Computed values

crystal & symmetry & system & functional & average DOS within approximately ±0.2 eV of the Fermi level [states/eV per atom] \\
\hline
Zr2NbCN2 & Imm2 & (010) surface, 9.1 Å film & r2SCAN & 0.338 \\
ThOs2Si2 & I4/mmm, No. 139 & (100) slab, 6.3 Å thick film & PBEsol & 0.910 \\